Calculated properties

Formula; Symmetry; System; Theory; Calculated smallest direct gap [eV]
Ga3As2Sb(110) surface; Cmc21; 4.0 Å film; HISS+SOC; 2.619